[DFT-PBE] WVO5 in Pmn2_1: DOS within ~0.4 eV of EF = 0.175 states/eV per atom, spin polarisation in the vicinity of the Fermi level = 56.05 %